Simulation summary

According to DFT-LDA, Ge1 S2 Si1 (space group Cm, monoclinic) (remark: doubtful: it includes the strain energy of another functional's geometry) has an E_mix (ref. SiS and GeS, both Cmc21) of 11.75 meV/atom.